Simulation summary

ωB97X-D3(BJ) run on the transition state of the gas-phase silylation RuCl4 + SiH2Cl2 → Ru(SiHCl2)Cl3 + HCl, singlet path finished: d(Ru–Cl) of the breaking bond = 2.40 Å, MBO of the breaking Ru–Cl bond = 0.82, d(H–Si) of the breaking bond = 1.96 Å, MBO of the breaking H–Si bond = 0.21, d(Ru–Si) of the forming bond = 2.37 Å, forming-bond Ru-Si Mayer BO = 0.75
ωB97X-D3(BJ) run on the gas-phase abstraction RuCl4 + CH3 → RuCl3 + CH3Cl (remark: a ground state's spin is unsure) finished: length of the reacting Ru–Cl bond in the first reactant = 2.16 Å, Ru–Cl Mayer bond order in the first reactant (reacting bond) = 1.10, net charge on the Ru atom in reactant 1 by Hirshfeld partitioning = 0.51 e